DFT results

Calculations on stage-1 potassium graphite (r2SCAN-relaxed structure, a < b < c) with PBEsol yield a Sharvin conductance per unit area through the (111) plane of 0.463 ×10¹⁵ S/m².
With LAK, we obtain for C14 Laves phase LuOs2 (remark: not checked against measurements) a Sharvin conductance per unit area through the (0001) plane of 0.898 ×10¹⁵ S/m², a Sharvin conductance per unit area through the (10-10) plane of 0.499 ×10¹⁵ S/m², a Sharvin conductance per unit area through the (11-20) plane of 0.509 ×10¹⁵ S/m², a Sharvin conductance per unit area through the (10-11) plane of 0.669 ×10¹⁵ S/m² and a ballistic conductance per area, mean over all planes of 0.694 ×10¹⁵ S/m².
With PBEsol, we obtain for CrB-type ZrPt (r2SCAN-relaxed structure, a < c < b) (remark: the lattice has imaginary phonons at 295 K in one or more functionals) a Sharvin conductance per unit area through the (001) plane of 0.358 ×10¹⁵ S/m², a Sharvin conductance per unit area through the (100) plane of 0.497 ×10¹⁵ S/m², a Sharvin conductance per unit area through the (010) plane of 0.393 ×10¹⁵ S/m², a Sharvin conductance per unit area through the (110) plane of 0.491 ×10¹⁵ S/m², a Sharvin conductance per unit area through the (101) plane of 0.481 ×10¹⁵ S/m² and a Sharvin conductance per unit area through the (011) plane of 0.357 ×10¹⁵ S/m².
Calculations on YMgZn (P-62m) (r2SCAN structure) with LAK yield a Sharvin conductance per unit area through the (0001) plane of 0.619 ×10¹⁵ S/m², a Sharvin conductance per unit area through the (10-10) plane of 0.331 ×10¹⁵ S/m², a Sharvin conductance per unit area through the (11-20) plane of 0.333 ×10¹⁵ S/m² and a Sharvin conductance per unit area through the (10-11) plane of 0.582 ×10¹⁵ S/m².
With HSE06, we obtain for Y3Ru (Pnma) (r²SCAN geometry, c < a < b setting) a Sharvin conductance per unit area through the (111) plane of 0.203 ×10¹⁵ S/m².
With PBEsol, we obtain for Ta3Sb (Pm-3n) (crystal structure from r2SCAN) a Sharvin conductance per unit area through the (001) plane of 0.238 ×10¹⁵ S/m², a Sharvin conductance per unit area through the (110) plane of 0.246 ×10¹⁵ S/m² and a Sharvin conductance per unit area through the (111) plane of 0.255 ×10¹⁵ S/m².
With r2SCAN + spin-orbit coupling, we obtain for W2OsB2 (Pnnm) (r²SCAN geometry, c < a < b setting) a Sharvin conductance per unit area through the (001) plane of 0.582 ×10¹⁵ S/m², a Sharvin conductance per unit area through the (100) plane of 0.338 ×10¹⁵ S/m², a Sharvin conductance per unit area through the (010) plane of 0.404 ×10¹⁵ S/m², a Sharvin conductance per unit area through the (110) plane of 0.375 ×10¹⁵ S/m², a Sharvin conductance per unit area through the (101) plane of 0.548 ×10¹⁵ S/m² and a Sharvin conductance per unit area through the (011) plane of 0.566 ×10¹⁵ S/m².
With LAK, we obtain for YRhGa (Pnma) (r2SCAN-optimized geometry with lattice parameters b < a < c) a Sharvin conductance per unit area through the (111) plane of 0.564 ×10¹⁵ S/m².